Relaxed structures from a DFT study of Al substituting for Si at the coincidence interface of tetragonal MoSi2(110) with Ti(0001)

They can include metastable forms and reference structures, such as a clean host or a free molecule. Learned potentials proposed many of the starting structures, and made any amorphous part.

A periodic cell (AlMo24Si47Ti36), relaxed in r2SCAN with the first 21 atoms held:
108
Lattice="9.0347 0 0 4.4959 7.8367 0 -0.3944 -0.2284 22.7739" pbc="T T T"
Ti 10.515 4.364 19.083
Ti 2.944 1.772 19.324
Ti 8.995 6.924 19.324
Ti 9.066 1.795 19.374
Ti 4.445 4.382 19.382
Ti 7.566 4.385 19.374
Ti 12.007 6.927 19.382
Ti 5.987 1.741 19.536
Ti 5.987 6.974 19.546
Si 1.507 1.673 21.552
Si 3.768 3.001 21.553
Si 8.192 3.019 21.574
Mo 10.505 4.358 21.635
Si 3.793 5.704 21.577
Si 8.194 5.726 21.552
Si 10.471 7.027 21.553
Mo 8.253 0.445 21.748
Mo 5.99 4.352 21.748
Mo 3.745 0.443 21.766
Si 5.981 1.738 21.974
Si 6.003 6.984 21.979
Si 9.785 3.941 1.081
Si 12.013 5.231 1.08
Si 3.038 0.033 1.236
Si 7.525 0.009 1.154
Si 5.237 1.307 1.236
Si 9.779 1.328 1.155
Mo 3 2.63 1.151
Mo 7.542 2.642 1.21
Si 5.25 3.937 1.154
Si 7.515 5.236 1.155
Mo 5.224 6.532 1.208
Mo 9.767 6.545 1.151
Mo 4.136 0.669 3.446
Mo 8.65 0.668 3.437
Si 1.88 1.987 3.418
Si 6.407 1.984 3.448
Si 4.109 3.278 3.422
Si 8.639 3.277 3.442
Mo 6.381 4.585 3.437
Mo 10.896 4.585 3.409
Si 4.117 5.89 3.427
Si 8.653 5.893 3.418
Si 6.36 7.19 3.442
Si 10.882 7.184 3.422
Si 3.019 0.022 5.688
Si 7.532 0.023 5.71
Si 0.73 1.317 5.707
Si 5.261 1.32 5.692
Mo 2.997 2.621 5.683
Mo 7.518 2.628 5.705
Si 5.266 3.936 5.71
Si 9.772 3.933 5.663
Si 2.974 5.228 5.661
Si 7.499 5.229 5.707
Mo 5.246 6.544 5.668
Mo 9.758 6.546 5.683
Mo 4.148 0.675 7.913
Mo 10.902 4.587 7.855
Si 4.136 5.901 7.886
Si 6.339 7.177 7.886
Mo 8.638 0.655 7.968
Si 1.852 1.992 8.004
Si 8.583 3.244 7.979
Si 4.132 3.269 7.97
Mo 6.365 4.58 7.968
Si 8.643 5.865 8.003
Si 10.885 7.207 7.971
Si 6.388 1.972 8.062
Si 2.977 -0.004 9.912
Si 2.976 5.229 9.925
Mo 5.237 6.538 10.134
Mo 3.008 2.62 10.188
Ti 9.753 3.922 10.225
Mo 9.763 6.556 10.189
Si 5.171 1.269 10.342
Mo 7.471 2.6 10.302
Si 7.559 -0.065 10.352
Si 0.813 1.246 10.428
Si 5.204 4.001 10.351
Si 7.479 5.334 10.427
Ti 2.944 -0.02 12.34
Ti 2.977 5.232 12.371
Ti 6.078 0.152 12.547
Ti 4.653 2.61 12.547
Ti -0.043 0.065 12.625
Ti 1.44 2.595 12.644
Ti 6.028 5.182 12.624
Ti 8.96 5.208 12.644
Al 7.59 2.67 12.845
Ti 3.05 1.672 14.77
Ti 4.415 4.388 14.79
Ti 10.604 4.415 14.791
Ti 11.996 6.898 14.791
Ti 6.067 7.02 14.81
Ti 8.961 7.066 14.769
Ti 8.967 1.731 14.916
Ti 6.044 1.773 14.893
Ti 7.459 4.332 14.916
Ti 1.526 2.608 17.029
Ti 9.014 5.278 17.028
Ti 2.965 -0.009 17.112
Ti 6.039 0.04 17.142
Ti 4.539 2.634 17.142
Ti 3.04 5.267 17.073
Ti 0.043 -0.035 17.16
Ti 7.483 2.607 17.202
Ti 5.984 5.306 17.161

A periodic cell (Mo24Si48Ti36), relaxed in r2SCAN with the first 21 atoms held:
108
Lattice="9.0347 0 0 4.4959 7.8367 0 -0.3944 -0.2284 22.7739" pbc="T T T"
Ti 10.515 4.364 19.083
Ti 2.944 1.772 19.324
Ti 8.995 6.924 19.324
Ti 9.066 1.795 19.374
Ti 4.445 4.382 19.382
Ti 7.566 4.385 19.374
Ti 12.007 6.927 19.382
Ti 5.987 1.741 19.536
Ti 5.987 6.974 19.546
Si 1.507 1.673 21.552
Si 3.768 3.001 21.553
Si 8.192 3.019 21.574
Mo 10.505 4.358 21.635
Si 3.793 5.704 21.577
Si 8.194 5.726 21.552
Si 10.471 7.027 21.553
Mo 8.253 0.445 21.748
Mo 5.99 4.352 21.748
Mo 3.745 0.443 21.766
Si 5.981 1.738 21.974
Si 6.003 6.984 21.979
Si 9.787 3.942 1.083
Si 12.015 5.233 1.082
Si 3.04 0.035 1.238
Si 7.528 0.011 1.157
Si 5.239 1.308 1.238
Si 9.781 1.33 1.157
Mo 3.003 2.632 1.155
Mo 7.545 2.644 1.213
Si 5.253 3.939 1.157
Si 7.518 5.237 1.157
Mo 5.227 6.534 1.211
Mo 9.77 6.547 1.155
Mo 8.655 0.67 3.443
Si 1.885 1.991 3.423
Si 4.114 3.282 3.427
Si 8.643 3.28 3.448
Mo 6.386 4.589 3.443
Mo 10.902 4.588 3.415
Si 4.122 5.894 3.432
Si 8.658 5.896 3.423
Si 6.366 7.194 3.446
Si 10.887 7.188 3.427
Mo 4.142 0.673 3.452
Si 6.412 1.988 3.452
Si 3.028 0.027 5.696
Si 7.539 0.03 5.719
Si 0.737 1.321 5.713
Si 5.269 1.326 5.701
Mo 3.005 2.626 5.691
Mo 7.527 2.633 5.713
Si 5.275 3.94 5.718
Si 9.779 3.938 5.668
Si 2.982 5.234 5.666
Si 7.506 5.234 5.713
Mo 5.254 6.55 5.68
Mo 9.766 6.551 5.691
Mo 4.158 0.682 7.922
Mo 10.914 4.595 7.859
Si 4.144 5.906 7.895
Si 6.346 7.182 7.895
Mo 8.643 0.67 7.985
Si 1.862 1.998 8.012
Si 8.591 3.249 7.979
Si 4.141 3.274 7.978
Mo 6.379 4.578 7.985
Si 8.653 5.872 8.012
Si 10.893 7.214 7.978
Si 6.4 1.98 8.101
Si 2.985 0.003 9.917
Si 2.982 5.234 9.938
Mo 5.241 6.542 10.138
Mo 3.014 2.623 10.194
Ti 9.771 3.933 10.222
Mo 9.768 6.561 10.194
Si 5.172 1.27 10.346
Si 7.563 -0.071 10.352
Si 0.827 1.246 10.433
Mo 7.483 2.608 10.415
Si 5.199 4.01 10.353
Si 7.486 5.349 10.433
Ti 2.92 -0.034 12.338
Ti 2.96 5.22 12.391
Ti -0.069 0.103 12.627
Ti 6.101 0.195 12.55
Ti 4.702 2.609 12.552
Ti 10.377 2.603 12.647
Ti 6.049 5.14 12.626
Ti 8.919 5.119 12.648
Si 7.536 2.639 12.906
Ti 3.029 1.669 14.736
Ti 8.948 7.049 14.735
Ti 4.397 4.391 14.787
Ti 10.61 4.419 14.8
Ti 11.989 6.881 14.787
Ti 6.057 7.014 14.797
Ti 8.913 1.746 14.894
Ti 6.041 1.772 14.88
Ti 7.445 4.277 14.894
Ti 1.522 2.598 17.02
Ti 9.004 5.28 17.019
Ti 2.973 -0.005 17.097
Ti 6.033 0.029 17.133
Ti 4.525 2.634 17.133
Ti 3.043 5.269 17.08
Ti 0.042 -0.034 17.152
Ti 7.475 2.602 17.217
Ti 5.984 5.305 17.153

A periodic cell (AlMo24Si47Ti36), relaxed in r2SCAN with the first 21 atoms held:
108
Lattice="9.0347 0 0 4.4959 7.8367 0 -0.3944 -0.2284 22.7739" pbc="T T T"
Ti 10.515 4.364 19.083
Ti 2.944 1.772 19.324
Ti 8.995 6.924 19.324
Ti 9.066 1.795 19.374
Ti 4.445 4.382 19.382
Ti 7.566 4.385 19.374
Ti 12.007 6.927 19.382
Ti 5.987 1.741 19.536
Ti 5.987 6.974 19.546
Si 1.507 1.673 21.552
Si 3.768 3.001 21.553
Si 8.192 3.019 21.574
Mo 10.505 4.358 21.635
Si 3.793 5.704 21.577
Si 8.194 5.726 21.552
Si 10.471 7.027 21.553
Mo 8.253 0.445 21.748
Mo 5.99 4.352 21.748
Mo 3.745 0.443 21.766
Si 5.981 1.738 21.974
Si 6.003 6.984 21.979
Si 9.789 3.943 1.084
Si 12.016 5.233 1.084
Si 3.041 0.035 1.239
Si 7.529 0.011 1.158
Si 5.242 1.31 1.24
Si 9.783 1.33 1.158
Mo 3.004 2.632 1.153
Mo 7.546 2.644 1.212
Si 5.254 3.94 1.158
Si 7.519 5.238 1.158
Mo 5.228 6.534 1.211
Mo 9.772 6.547 1.152
Mo 4.144 0.673 3.449
Mo 8.658 0.671 3.441
Si 1.888 1.992 3.425
Si 4.118 3.283 3.424
Si 8.649 3.282 3.447
Mo 6.389 4.59 3.44
Mo 10.904 4.588 3.417
Si 4.123 5.894 3.436
Si 8.661 5.896 3.425
Si 6.367 7.194 3.445
Si 10.89 7.189 3.424
Si 6.417 1.989 3.458
Si 3.028 0.026 5.691
Si 7.541 0.03 5.716
Si 0.738 1.323 5.713
Si 5.276 1.328 5.697
Mo 3.008 2.633 5.686
Mo 7.528 2.633 5.71
Si 5.277 3.939 5.716
Si 9.785 3.939 5.684
Si 2.982 5.232 5.677
Si 7.509 5.231 5.713
Mo 5.253 6.547 5.677
Mo 9.775 6.548 5.686
Mo 4.151 0.676 7.892
Mo 10.889 4.578 7.913
Si 4.156 5.911 7.893
Si 6.36 7.188 7.902
Mo 8.665 0.669 7.976
Si 1.877 1.983 7.977
Si 6.425 1.992 8.049
Si 4.149 3.269 7.997
Si 8.648 3.28 8.039
Mo 6.391 4.594 7.976
Si 8.649 5.889 7.977
Si 10.895 7.22 7.997
Si 3.026 0.023 9.935
Si 3.025 5.256 9.927
Mo 5.256 6.548 10.15
Mo 2.986 2.658 10.177
Mo 9.787 6.515 10.177
Al 5.253 1.314 10.319
Mo 7.587 2.665 10.263
Si 9.846 3.974 10.321
Si 7.548 -0.025 10.386
Si 0.811 1.256 10.355
Si 5.235 3.971 10.385
Si 7.489 5.326 10.355
Ti 3.024 0.025 12.373
Ti 3.017 5.253 12.366
Ti 1.391 2.597 12.537
Ti 8.94 5.162 12.537
Ti 6.006 -0.038 12.576
Ti 0.002 0.058 12.592
Ti 4.453 2.64 12.576
Ti 6.045 5.222 12.592
Ti 7.44 2.581 12.803
Ti 10.571 4.395 14.711
Ti 2.963 1.669 14.779
Ti 4.467 4.374 14.787
Ti 12.012 6.946 14.788
Ti 6.026 6.995 14.819
Ti 8.917 6.987 14.778
Ti 5.94 1.713 14.876
Ti 8.981 1.735 14.876
Ti 7.473 4.339 14.876
Ti 1.488 2.614 17.031
Ti 9.003 5.241 17.031
Ti 3.022 5.255 17.04
Ti 2.949 -0.02 17.116
Ti 6.015 0.029 17.138
Ti 4.516 2.617 17.139
Ti 0.041 -0.027 17.155
Ti 7.454 2.59 17.193
Ti 5.99 5.298 17.155

A periodic cell (AlMo24Si47Ti36), relaxed in r2SCAN with the first 21 atoms held:
108
Lattice="9.0347 0 0 4.4959 7.8367 0 -0.3944 -0.2284 22.7739" pbc="T T T"
Ti 10.515 4.364 19.083
Ti 2.944 1.772 19.324
Ti 8.995 6.924 19.324
Ti 9.066 1.795 19.374
Ti 4.445 4.382 19.382
Ti 7.566 4.385 19.374
Ti 12.007 6.927 19.382
Ti 5.987 1.741 19.536
Ti 5.987 6.974 19.546
Si 1.507 1.673 21.552
Si 3.768 3.001 21.553
Si 8.192 3.019 21.574
Mo 10.505 4.358 21.635
Si 3.793 5.704 21.577
Si 8.194 5.726 21.552
Si 10.471 7.027 21.553
Mo 8.253 0.445 21.748
Mo 5.99 4.352 21.748
Mo 3.745 0.443 21.766
Si 5.981 1.738 21.974
Si 6.003 6.984 21.979
Si 9.785 3.945 1.084
Si 12.013 5.235 1.084
Si 3.038 0.037 1.239
Si 7.526 0.013 1.158
Si 5.239 1.312 1.24
Si 9.78 1.332 1.158
Mo 3.001 2.634 1.153
Mo 7.543 2.646 1.212
Si 5.251 3.941 1.157
Si 7.516 5.24 1.158
Mo 5.225 6.536 1.21
Mo 9.769 6.549 1.152
Mo 4.139 0.676 3.45
Mo 8.653 0.674 3.439
Si 1.882 1.995 3.423
Si 4.112 3.286 3.424
Si 8.642 3.286 3.449
Mo 6.383 4.594 3.439
Mo 10.898 4.592 3.418
Si 4.117 5.897 3.436
Si 8.655 5.9 3.424
Si 6.362 7.198 3.446
Si 10.885 7.192 3.423
Si 6.41 1.993 3.459
Si 3.021 0.033 5.692
Si 7.532 0.037 5.713
Si 0.73 1.331 5.71
Si 5.267 1.334 5.704
Mo 3.002 2.636 5.684
Mo 7.519 2.64 5.707
Si 5.27 3.943 5.713
Si 9.776 3.943 5.686
Si 2.975 5.237 5.679
Si 7.5 5.234 5.71
Mo 5.245 6.551 5.677
Mo 9.766 6.555 5.689
Mo 4.156 0.695 7.922
Mo 8.664 0.69 7.945
Mo 10.877 4.578 7.917
Si 4.142 5.931 7.907
Si 6.347 7.192 7.895
Si 1.865 1.988 7.976
Si 4.133 3.286 7.978
Si 8.633 3.286 8.047
Mo 6.377 4.597 7.969
Si 8.637 5.896 7.97
Si 10.89 7.214 7.988
Si 6.41 1.987 8.073
Si 2.981 0.014 9.926
Si 2.997 5.272 9.933
Mo 2.994 2.64 10.163
Mo 5.277 6.537 10.155
Mo 9.736 6.539 10.162
Al 7.528 0.007 10.349
Mo 7.517 2.711 10.281
Si 9.833 3.975 10.329
Si 7.48 5.324 10.345
Si 0.778 1.256 10.377
Si 5.197 1.276 10.36
Si 5.208 3.993 10.356
Ti 3.006 0.012 12.363
Ti 3.014 5.246 12.365
Ti 1.43 2.608 12.54
Ti 4.536 2.613 12.537
Ti 8.94 5.159 12.534
Ti 0.052 0.015 12.624
Ti 5.948 0.01 12.578
Ti 6.064 5.174 12.58
Ti 7.518 2.497 12.814
Ti 10.566 4.389 14.724
Ti 2.999 1.662 14.757
Ti 4.455 4.37 14.775
Ti 12.002 6.944 14.768
Ti 6.048 6.961 14.827
Ti 8.925 6.976 14.782
Ti 5.957 1.72 14.887
Ti 9.024 1.714 14.891
Ti 7.483 4.313 14.865
Ti 1.509 2.605 17.033
Ti 8.993 5.233 17.033
Ti 3.025 5.26 17.04
Ti 2.951 -0.015 17.113
Ti 6.024 0.017 17.14
Ti 4.516 2.614 17.139
Ti 0.037 -0.044 17.157
Ti 7.467 2.59 17.195
Ti 6 5.278 17.153

A periodic cell (AlMo24Si47Ti36), relaxed in r2SCAN with the first 21 atoms held:
108
Lattice="9.0347 0 0 4.4959 7.8367 0 -0.3944 -0.2284 22.7739" pbc="T T T"
Ti 10.515 4.364 19.083
Ti 2.944 1.772 19.324
Ti 8.995 6.924 19.324
Ti 9.066 1.795 19.374
Ti 4.445 4.382 19.382
Ti 7.566 4.385 19.374
Ti 12.007 6.927 19.382
Ti 5.987 1.741 19.536
Ti 5.987 6.974 19.546
Si 1.507 1.673 21.552
Si 3.768 3.001 21.553
Si 8.192 3.019 21.574
Mo 10.505 4.358 21.635
Si 3.793 5.704 21.577
Si 8.194 5.726 21.552
Si 10.471 7.027 21.553
Mo 8.253 0.445 21.748
Mo 5.99 4.352 21.748
Mo 3.745 0.443 21.766
Si 5.981 1.738 21.974
Si 6.003 6.984 21.979
Si 9.783 3.944 1.084
Si 12.011 5.235 1.085
Si 3.036 0.037 1.239
Si 7.524 0.013 1.157
Si 5.236 1.311 1.24
Si 9.777 1.332 1.158
Mo 2.998 2.634 1.153
Mo 7.54 2.645 1.213
Si 5.248 3.941 1.157
Si 7.514 5.239 1.158
Mo 5.223 6.536 1.21
Mo 9.766 6.548 1.153
Mo 8.648 0.674 3.439
Si 1.876 1.994 3.423
Si 4.107 3.285 3.424
Si 8.638 3.285 3.449
Mo 6.377 4.593 3.439
Mo 10.893 4.59 3.42
Si 4.112 5.897 3.436
Si 8.649 5.899 3.424
Si 6.357 7.197 3.446
Si 10.879 7.191 3.422
Mo 4.133 0.676 3.45
Si 6.406 1.992 3.46
Si 3.012 0.03 5.694
Si 7.525 0.036 5.71
Si 0.722 1.331 5.713
Si 5.259 1.33 5.7
Mo 2.992 2.634 5.69
Mo 7.512 2.64 5.708
Si 5.264 3.944 5.71
Si 9.766 3.943 5.69
Si 2.964 5.237 5.678
Si 7.495 5.235 5.712
Mo 5.239 6.551 5.679
Mo 9.757 6.553 5.685
Mo 4.152 0.686 7.921
Mo 8.625 0.672 7.947
Mo 10.865 4.585 7.92
Si 4.133 5.916 7.895
Si 6.327 7.202 7.911
Si 1.861 1.989 7.988
Si 6.391 1.993 8.045
Si 4.124 3.287 7.971
Mo 6.373 4.6 7.971
Si 8.631 5.896 7.977
Si 10.884 7.215 7.977
Si 8.627 3.276 8.071
Si 2.979 0.02 9.938
Si 3 5.264 9.932
Mo 3.017 2.668 10.166
Mo 5.234 6.518 10.159
Mo 9.771 6.552 10.165
Al 0.755 1.317 10.34
Si 5.191 1.29 10.325
Mo 7.447 2.674 10.276
Si 5.208 3.999 10.341
Si 7.566 -0.021 10.375
Si 9.835 3.965 10.362
Si 7.483 5.327 10.355
Ti 2.948 0.046 12.367
Ti 2.992 5.256 12.378
Ti 6.022 0.068 12.527
Ti 4.601 2.598 12.53
Ti 8.961 5.193 12.54
Ti 0.02 -0.046 12.62
Ti 1.541 2.652 12.583
Ti 6.082 5.173 12.582
Ti 7.617 2.554 12.808
Ti 10.555 4.401 14.748
Ti 3.055 1.676 14.781
Ti 4.454 4.379 14.751
Ti 6.077 6.965 14.821
Ti 8.967 7.012 14.761
Ti 12.001 6.96 14.79
Ti 6.01 1.737 14.877
Ti 9.073 1.703 14.871
Ti 7.503 4.334 14.877
Ti 1.511 2.603 17.035
Ti 3.041 5.254 17.042
Ti 9.004 5.269 17.035
Ti 2.97 -0.025 17.112
Ti 6.013 0.03 17.14
Ti 4.547 2.635 17.139
Ti 0.052 -0.027 17.153
Ti 7.502 2.582 17.189
Ti 5.991 5.279 17.152

A slab (AlMo24Si47Ti36, net moment 10.1 μB), relaxed in r2SCAN with the first 21 atoms held:
108
Lattice="9.0347 0 0 4.4959 7.8367 0 0 0 33.43" pbc="T T F"
Ti 10.516 4.363 13.016
Ti 2.945 1.771 13.257
Ti 9.066 1.794 13.306
Ti 4.446 4.381 13.315
Ti 7.566 4.384 13.306
Ti 8.995 6.923 13.257
Ti 12.007 6.926 13.315
Ti 5.987 1.74 13.469
Ti 5.987 6.973 13.479
Si 1.507 1.672 15.484
Si 3.769 3 15.485
Si 8.193 3.018 15.507
Si 3.794 5.703 15.51
Si 8.194 5.725 15.484
Si 10.472 7.026 15.485
Mo 10.506 4.357 15.568
Mo 3.746 0.442 15.699
Mo 8.253 0.444 15.681
Mo 5.991 4.351 15.681
Si 5.982 1.737 15.907
Si 6.004 6.983 15.912
Ti 3.001 0.012 6.517
Ti 9.027 0.017 6.53
Ti 4.504 2.628 6.522
Ti 7.513 2.625 6.513
Ti 9.004 5.246 6.53
Ti 12.033 5.242 6.508
Ti 6.013 0.019 6.577
Ti 10.521 2.614 6.59
Ti 5.999 5.241 6.577
Ti 3.045 1.721 8.692
Ti 8.953 1.733 8.702
Ti 6.011 1.792 8.713
Ti 4.47 4.345 8.692
Ti 7.511 4.326 8.694
Ti 10.528 4.408 8.664
Ti 5.992 7.012 8.717
Ti 8.968 6.984 8.692
Ti 12.038 6.965 8.689
Ti 10.522 2.596 10.966
Ti 8.982 5.247 10.986
Ti 3.027 5.261 11.004
Ti 6.027 0.05 11.077
Ti 4.541 2.614 11.09
Ti 7.479 2.608 11.108
Ti 6.004 5.294 11.088
Ti 4.537 7.821 11.102
Ti 7.44 7.817 11.08
Si 9.394 3.713 17.791
Si 11.622 5.004 17.792
Si 4.845 1.078 17.947
Si 9.387 1.1 17.864
Mo 2.608 2.402 17.861
Mo 7.149 2.413 17.921
Si 4.858 3.71 17.864
Si 7.124 5.008 17.864
Mo 4.833 6.305 17.92
Mo 9.376 6.316 17.861
Si 7.14 7.641 17.949
Si 11.629 7.617 17.864
Mo 8.261 0.44 20.148
Si 1.49 1.76 20.131
Si 3.72 3.051 20.131
Mo 5.99 4.36 20.148
Mo 10.508 4.359 20.13
Si 8.261 5.666 20.131
Si 10.492 6.958 20.131
Mo 3.743 0.441 20.162
Si 6.012 1.755 20.162
Si 8.255 3.054 20.151
Si 3.728 5.665 20.151
Si 5.97 6.963 20.162
Si 4.862 1.089 22.427
Si 9.383 1.092 22.41
Mo 2.608 2.399 22.401
Mo 7.128 2.401 22.402
Si 4.871 3.71 22.404
Si 9.391 3.712 22.396
Si 7.115 5.009 22.41
Si 11.624 5.005 22.394
Mo 4.856 6.319 22.408
Mo 9.372 6.318 22.401
Si 7.117 7.628 22.422
Si 11.636 7.629 22.404
Mo 3.758 0.45 24.649
Mo 10.505 4.357 24.624
Mo 8.261 0.445 24.65
Si 1.505 1.749 24.714
Si 6.01 1.754 24.69
Si 3.718 3.048 24.686
Si 8.24 3.045 24.675
Mo 5.995 4.358 24.65
Si 3.743 5.674 24.669
Si 8.26 5.686 24.714
Si 5.965 6.96 24.715
Si 10.488 6.959 24.686
Mo 7.122 2.398 26.839
Si 11.616 5.001 26.845
Si 4.818 1.064 26.948
Si 9.359 1.065 26.942
Mo 2.601 2.472 26.869
Si 4.9 3.7 26.9
Si 9.384 3.708 26.887
Si 7.079 5.001 26.942
Mo 4.8 6.286 26.857
Mo 9.432 6.277 26.869
Si 11.642 7.659 26.9
Al 7.115 7.626 27.042

A slab (AlMo24Si47Ti36, net moment 10 μB), relaxed in r2SCAN with the first 21 atoms held:
108
Lattice="9.0347 0 0 4.4959 7.8367 0 0 0 33.43" pbc="T T F"
Ti 10.516 4.363 13.016
Ti 2.945 1.771 13.257
Ti 9.066 1.794 13.306
Ti 4.446 4.381 13.315
Ti 7.566 4.384 13.306
Ti 8.995 6.923 13.257
Ti 12.007 6.926 13.315
Ti 5.987 1.74 13.469
Ti 5.987 6.973 13.479
Si 1.507 1.672 15.484
Si 3.769 3 15.485
Si 8.193 3.018 15.507
Si 3.794 5.703 15.51
Si 8.194 5.725 15.484
Si 10.472 7.026 15.485
Mo 10.506 4.357 15.568
Mo 3.746 0.442 15.699
Mo 8.253 0.444 15.681
Mo 5.991 4.351 15.681
Si 5.982 1.737 15.907
Si 6.004 6.983 15.912
Ti 3.006 0.017 6.521
Ti 6.019 0.02 6.529
Ti 7.516 2.631 6.518
Ti 10.53 2.619 6.534
Ti 6.006 5.243 6.534
Ti 12.037 5.248 6.514
Ti 9.032 0.016 6.566
Ti 4.51 2.629 6.564
Ti 9.006 5.246 6.577
Ti 2.997 1.73 8.69
Ti 6.036 1.748 8.713
Ti 8.99 1.773 8.694
Ti 7.467 4.331 8.699
Ti 4.5 4.385 8.691
Ti 10.553 4.362 8.663
Ti 6.015 6.97 8.716
Ti 9.003 7.028 8.693
Ti 11.995 6.977 8.692
Ti 10.521 2.596 10.982
Ti 3.029 5.261 11.003
Ti 8.987 5.25 10.971
Ti 6.026 0.054 11.088
Ti 4.542 2.617 11.08
Ti 7.483 2.606 11.107
Ti 6.004 5.296 11.1
Ti 4.539 7.825 11.091
Ti 7.442 7.817 11.078
Si 9.393 3.713 17.793
Si 11.621 5.003 17.794
Si 4.845 1.079 17.948
Si 9.387 1.1 17.865
Mo 2.608 2.402 17.858
Mo 7.15 2.413 17.919
Si 4.858 3.709 17.864
Si 7.124 5.008 17.866
Mo 4.832 6.305 17.919
Mo 9.376 6.316 17.858
Si 7.139 7.64 17.949
Si 11.629 7.617 17.864
Mo 8.261 0.44 20.149
Si 1.489 1.76 20.13
Si 3.721 3.052 20.133
Mo 5.992 4.36 20.144
Mo 10.507 4.361 20.127
Si 8.262 5.666 20.133
Si 10.492 6.957 20.131
Mo 3.744 0.438 20.159
Si 6.013 1.756 20.162
Si 8.256 3.055 20.155
Si 3.727 5.662 20.152
Si 5.971 6.962 20.166
Si 4.867 1.09 22.415
Si 9.375 1.087 22.412
Mo 2.626 2.41 22.372
Mo 7.125 2.403 22.405
Si 4.868 3.709 22.406
Si 9.402 3.701 22.417
Si 7.114 5.008 22.404
Si 11.625 5.007 22.4
Mo 4.854 6.312 22.405
Mo 9.37 6.316 22.397
Si 7.112 7.641 22.431
Si 11.633 7.625 22.407
Mo 3.777 0.424 24.658
Mo 8.232 0.423 24.663
Al 1.478 1.745 24.689
Si 6.01 1.757 24.692
Si 3.695 3.029 24.7
Si 8.231 3.037 24.688
Mo 5.986 4.356 24.654
Mo 10.511 4.395 24.656
Si 3.741 5.667 24.691
Si 8.26 5.672 24.691
Si 5.957 6.957 24.689
Si 10.481 6.959 24.692
Si 4.856 1.067 26.919
Si 9.354 1.073 26.928
Mo 2.642 2.419 26.924
Mo 7.12 2.405 26.862
Si 4.891 3.721 26.916
Si 9.427 3.699 26.896
Si 7.091 4.996 26.92
Si 11.605 5.011 26.918
Mo 4.857 6.309 26.862
Mo 9.364 6.312 26.868
Si 11.654 7.638 26.926
Si 7.129 7.667 26.897
